Calculated properties

formula; symmetry; method; result
Y2GeNbN5; Cmc21; r2SCAN meta-GGA; "average Bader volume of Y 12.3 Å³; average Bader volume of Ge 8.4 Å³; average Bader volume of Nb 10.0 Å³; average Bader volume of N 13.2 Å³"
CuNi₂Se₄; Cmmm, no. 65; r2SCAN meta-GGA; bulk elastic modulus 84 GPa
YHf5; P-62m; r2SCAN meta-GGA; "elastic modulus c11 165 GPa; elastic modulus c12 54.5 GPa; elastic modulus c13 55.3 GPa; elastic modulus c33 175 GPa; elastic modulus c44 53.1 GPa"
K₂TeO₃; P-3, no. 147; r2SCAN meta-GGA; E_f -1.64 eV/atom
CsFe2PdBr8; P1; r2SCAN+U+rVV10; "energy above the ground-state hull 98 meV atom⁻¹; mass density 4.29 g/cc"
Zr₃Cu₄Ga₄; Immm, no. 71; r2SCAN meta-GGA; "imaginary dielectric function ε2 (interband only) at 3 eV 11; imaginary dielectric function ε2 (interband only) at 5 eV 12"
CsInNpSe₃; P2₁/m, no. 11; r2SCAN+rVV10; "saturation magnetisation μ_0M_s 0.21 T; P(EF) 83 %"
La₃RhC₄; C2/m, no. 12; r2SCAN meta-GGA; "unscreened Drude plasma energy 2.16 eV; unscreened plasma energy (minimum over polarisation directions) 1.84 eV; lowest volume plasmon energy Ep 12.99 eV; −ε′/ε″ (633 nm) 0.29; solar absorptance of an opaque sample 49 %; visible transmittance T_vis at a film thickness of 10 nm 47 %"
VZn3; P4/mmm; r2SCAN meta-GGA; "logarithmic volume derivative of the magnetic moment 3.12; K 102 GPa"
Ba6PdPt2Au; R3; r2SCAN meta-GGA; "modulus of rigidity 10.3 GPa; E-modulus 27.3 GPa; Poisson's ratio ν 0.32; mass density 6.23 g/cc; K 25.4 GPa; A^U 0.21"
Ga5P3Se2S; Pmm2; r2SCAN meta-GGA; "pressure coefficient of the band gap dE_g/dP 38.0 meV/GPa; theoretical ∂Eg/∂(ln V) -2.30 eV; K 60.6 GPa"
Sr3Al2Sb4; C2/m; r2SCAN+rVV10; V/N 31.6 Å3/atom
Sr2Au4Ga3Bi; P-4m2; r2SCAN meta-GGA; "unscreened Drude plasma energy 4.87 eV; unscreened plasma energy (minimum over polarisation directions) 3.46 eV; lowest volume plasmon energy Ep 12.02 eV; −ε′/ε″ (633 nm) 0.51; solar absorptance of an opaque sample 33 %; visible transmittance T_vis at a film thickness of 10 nm 32 %"
Hf₈C₃N₄; C2/m, no. 12; r2SCAN meta-GGA; "Hf-5d N(EF) per eV per Hf atom 0.26; C-2p N(EF) per eV per C atom 0.086; N-2p N(EF) per eV per N atom 0.060"
Sc2IO6; P42/mnm; r2SCAN meta-GGA; "number of electrons in occupied 3d states per Sc atom 1.1; band center ε_3d − EF of occupied Sc states -4.37 eV; number of electrons in occupied 5p states per I atom 1.7; band center ε_5p − EF of occupied I states -7.80 eV; number of electrons in occupied 2p states per O atom 4.9; band center ε_2p − EF of occupied O states -4.04 eV"
Pr₆Ti₂O₆S₇; P2₁/m, no. 11; r2SCAN meta-GGA; "number of electrons in occupied 5d states per Pr atom 1.5; occupied Pr 5d band centre relative to the VBM -3.08 eV; number of electrons in occupied 3d states per Ti atom 2.1; occupied Ti 3d band centre relative to the VBM -4.07 eV; number of electrons in occupied 2p states per O atom 4.8; occupied O 2p band centre relative to the VBM -3.58 eV"